Simulation summary

At the DFT-PBEsol level, polar orthorhombic HfO2 (space group Pca2_1) with 6.25% of the cations replaced by Ca and 12.5% by Ta (fully relaxed at zero stress, one Hf26Ta4Ca2O64 special quasirandom structure, uniform switching path that exchanges the polar and spacer layers) (remark: the same calculation in r2SCAN+rVV10 missed its lab check; real films switch at far lower fields) shows an E_c,int from the path's maximum slope, forward direction of 10.8 MV/cm and an ideal coercive field from the steepest point of the switching energy profile, backward of 10.9 MV/cm.
At the DFT (LDA) level, polar o-phase (Pca21) HfO2 containing uncompensated O vacancies at a site concentration of 3.12% ((001) orientation, -2% equibiaxial strain, Hf32O62 simulation cell, homogeneous P reversal via Pbcm, O traversing the metal-ion planes) (remark: the same calculation in r2SCAN+rVV10 missed its lab check; real films switch at far lower fields) shows an E_c,int from the path's maximum slope, forward direction of 21.2 MV/cm and an ideal coercive field from the steepest point of the switching energy profile, backward of 21.1 MV/cm.
At the r2SCAN+rVV10 level, wurtzite Zn0.67Mg0.33O with 4.17% of the anions replaced by Se (0 GPa, one Zn32Mg16O46Se2 quasirandom supercell, spatially uniform +P to −P switching through P6_3/mmc) (remark: this method missed its lab check; real films switch at far lower fields) shows an E_c,int from the path's maximum slope, forward direction of 12.2 MV/cm and an ideal coercive field from the steepest point of the switching energy profile, backward of 11.2 MV/cm.
At the DFT-r2SCAN level, HfO2 (polar orthorhombic Pca2₁) doped with Ag on 6.25% of the cation sublattice and charge-balanced by vacancies on 4.69% of O sites (unstressed, one Hf30Ag2O61 SQS, uniform polarization inversion, SA-type oxygen displacement across the cation planes, Pbcm structure on the path) (remark: the same calculation in r2SCAN+rVV10 missed its lab check; real films switch at far lower fields) shows an E_c,int from the path's maximum slope, forward direction of 25.8 MV/cm and an ideal coercive field from the steepest point of the switching energy profile, backward of 18.2 MV/cm.
At the DFT-r2SCAN level, wurtzite Al0.67Sc0.33N co-doped with Zn on 4.17% of cation sites and O on 4.17% of anion sites (0 GPa, one Al30Sc16Zn2N46O2 quasirandom supercell, spatially uniform +P to −P switching through P6_3/mmc) (remark: the same calculation in r2SCAN+rVV10 missed its lab check; real films switch at far lower fields) shows an E_c,int from the path's maximum slope, forward direction of 13.0 MV/cm and an ideal coercive field from the steepest point of the switching energy profile, backward of 13.3 MV/cm.
At the r2SCAN+rVV10 level, Pca2_1 ZrO2 with 12.5 cat.% Al clustered on adjacent cation sites and compensating V_O on 3.12% of O sites (crossing pathway (O through the cation planes, via Pbcm), uniform ferroelectric switching in a Zr28Al4O62 supercell at zero stress) (remark: this method missed its lab check; real films switch at far lower fields) shows an E_c,int from the path's maximum slope, forward direction of 13.8 MV/cm and an ideal coercive field from the steepest point of the switching energy profile, backward of 11.2 MV/cm.
According to DFT-r2SCAN, ZrO2 (polar orthorhombic Pca2₁) doped with Sc on 12.5% of the cation sublattice and charge-balanced by vacancies on 3.12% of O sites ((001) epitaxial film, biaxial strain of +2%, alloy modelled by one Zr28Sc4O62 SQS, spatially uniform switching by oxygen transit through the metal planes, via Pbcm) (remark: the same calculation in r2SCAN+rVV10 missed its lab check; the polar phase is strongly distorted; real films switch at far lower fields) has an E_c,int from the path's maximum slope, forward direction of 17.3 MV/cm and an ideal coercive field from the steepest point of the switching energy profile, backward of 17.7 MV/cm.
At the DFT (LDA) level, polar o-HfO2 with 6.25% of the cations replaced by Ti ((111)-oriented film at -2% epitaxial strain, biaxial, one Hf30Ti2O64 special quasirandom structure, uniform switching in which polar layers become spacers and vice versa) (remark: the same calculation in r2SCAN+rVV10 missed its lab check; real films switch at far lower fields) shows an E_c,int from the path's maximum slope, forward direction of 15.8 MV/cm and an ideal coercive field from the steepest point of the switching energy profile, backward of 16.2 MV/cm.
According to r2SCAN+rVV10, polar orthorhombic HfO2 (space group Pca2_1) with 3.12% of the cations replaced by Sr and 3.12% by Mo (unstressed, one Hf30SrMoO64 SQS, uniform polarization inversion, SA-type oxygen displacement across the cation planes, Pbcm structure on the path) (remark: this method missed its lab check; real films switch at far lower fields) has an E_c,int from the path's maximum slope, forward direction of 17.7 MV/cm and an ideal coercive field from the steepest point of the switching energy profile, backward of 19.1 MV/cm.
At the r2SCAN+rVV10 level, ZrO2, polar orthorhombic phase (Pca21) ((011) film, -3% biaxial strain, homogeneous switching with exchange of the polar and spacer layers) (remark: this method missed its lab check; real films switch at far lower fields) shows an E_c,int from the path's maximum slope, forward direction of 8.6 MV/cm and an ideal coercive field from the steepest point of the switching energy profile, backward of 8.6 MV/cm.
According to DFT (LDA), w-Al0.67Sc0.33N with 4.17% of the anion sites occupied by C and 4.17% by O (0 GPa, one Al32Sc16C2N44O2 quasirandom supercell, spatially uniform +P to −P switching through P6_3/mmc) (remark: the same calculation in r2SCAN+rVV10 missed its lab check; real films switch at far lower fields) has an E_c,int from the path's maximum slope, forward direction of 8.7 MV/cm and an ideal coercive field from the steepest point of the switching energy profile, backward of 5.1 MV/cm.
At the DFT (LDA) level, wurtzite GaN with Be on 25% of the cation sites and Si on 25% of the cation sites (stress-free, one quasi-random Ga24Be12Si12N48 cell, uniform polarization reversal through the layered hexagonal structure) (remark: the same calculation in r2SCAN+rVV10 missed its lab check; real films switch at far lower fields) shows an E_c,int from the path's maximum slope, forward direction of 41.3 MV/cm and an ideal coercive field from the steepest point of the switching energy profile, backward of 42.4 MV/cm.
At the r2SCAN+rVV10 level, polar orthorhombic (Pca21) Hf0.5Zr0.5O2 with Sr on 6.25% of the cation sites and Nb on 12.5% of the cation sites (stress-free, one quasi-random Hf13Zr13Nb4Sr2O64 cell, uniform polarization reversal through the tetragonal structure) (remark: this method missed its lab check; probably an upper bound; real films switch at far lower fields) shows an E_c,int from the path's maximum slope, forward direction of 8.2 MV/cm and an ideal coercive field from the steepest point of the switching energy profile, backward of 12.0 MV/cm.
According to DFT (LDA), polar orthorhombic HfO2 (space group Pca2_1) with 3.12% of the cations replaced by Sr and 6.25% by Nb (cell relaxed to zero stress, single Hf29Nb2SrO64 SQS, all units switched together via the tetragonal structure) (remark: the same calculation in r2SCAN+rVV10 missed its lab check; real films switch at far lower fields) has an E_c,int from the path's maximum slope, forward direction of 15.7 MV/cm and an ideal coercive field from the steepest point of the switching energy profile, backward of 15.5 MV/cm.
At the DFT-PBEsol level, wurtzite Al0.67Sc0.33N doped with 16.7% Y on the cation sites ((0001)-oriented film at -1% epitaxial strain, biaxial, one Al24Sc16Y8N48 special quasirandom structure, uniform switching through the hexagonal layered (h-BN-type) phase) (remark: the same calculation in r2SCAN+rVV10 missed its lab check; real films switch at far lower fields) shows an E_c,int from the path's maximum slope, forward direction of 17.6 MV/cm and an ideal coercive field from the steepest point of the switching energy profile, backward of 17.9 MV/cm.
According to DFT-r2SCAN, polar orthorhombic Hf0.5Zr0.5O2 (space group Pca2_1) with 6.25% of the cations replaced by Mg and 12.5% by Nb (cell relaxed to zero stress, single Hf13Zr13Nb4Mg2O64 SQS, all units switched together via the tetragonal structure) (remark: the same calculation in r2SCAN+rVV10 missed its lab check; the tetragonal structure is distorted; real films switch at far lower fields) has an E_c,int from the path's maximum slope, forward direction of 8.7 MV/cm and an ideal coercive field from the steepest point of the switching energy profile, backward of 10.7 MV/cm.
According to r2SCAN+rVV10, S-for-anion substituted Pca21 Hf0.5Zr0.5O2, 6.25% of the anion sites (fully relaxed at zero stress, one Hf16Zr16O60S4 special quasirandom structure, uniform switching path that exchanges the polar and spacer layers) (remark: this method missed its lab check; real films switch at far lower fields) has an E_c,int from the path's maximum slope, forward direction of 20.6 MV/cm and an ideal coercive field from the steepest point of the switching energy profile, backward of 8.1 MV/cm.
At the DFT-PBEsol level, Zn-Sn co-doped wurtzite AlN with 25% Zn and 25% Sn on the cation sites (0 GPa, one Al24Zn12Sn12N48 quasirandom supercell, spatially uniform +P to −P switching through P6_3/mmc) (remark: the same calculation in r2SCAN+rVV10 missed its lab check; real films switch at far lower fields) shows an E_c,int from the path's maximum slope, forward direction of 27.0 MV/cm and an ideal coercive field from the steepest point of the switching energy profile, backward of 27.2 MV/cm.
At the DFT-PBEsol level, polar orthorhombic HfO2 (space group Pca2_1) with 3.12% of the cations replaced by Mg and 6.25% by Ta (fully relaxed at zero stress, one Hf29Ta2MgO64 special quasirandom structure, uniform switching path that exchanges the polar and spacer layers) (remark: the same calculation in r2SCAN+rVV10 missed its lab check; real films switch at far lower fields) shows an E_c,int from the path's maximum slope, forward direction of 14.5 MV/cm and an ideal coercive field from the steepest point of the switching energy profile, backward of 15.5 MV/cm.
According to DFT-PBEsol, Hf0.75Zr0.25O2 (polar orthorhombic Pca2₁) doped with Ca on 3.12% of the cation sublattice and charge-balanced by vacancies on 1.56% of O sites (unstressed, one Hf23Zr8CaO63 SQS, uniform polarization inversion, SA-type oxygen displacement across the cation planes, Pbcm structure on the path) (remark: the same calculation in r2SCAN+rVV10 missed its lab check; real films switch at far lower fields) has an E_c,int from the path's maximum slope, forward direction of 17.8 MV/cm and an ideal coercive field from the steepest point of the switching energy profile, backward of 17.9 MV/cm.